Compound & Case & Theory & Remark & O-H stretching vibration wavenumber without anharmonic correction [cm^-1] & d(O–H) [Å] & net Bader charge of H [e] \\
\hline
interstitial H in amorphous In-Ga-Zn-O with an In:Ga:Zn atomic ratio of 1:1:4 & charge +1, hydroxyl O bonded to Ga at 1.92 Å and Zn at 2.09 and 2.14 Å, next O at 1.72 Å from H & r2SCAN & a learned potential made the glass; this method's wavenumbers just missed their lab check & 2987 & 1.004 & 0.63 \\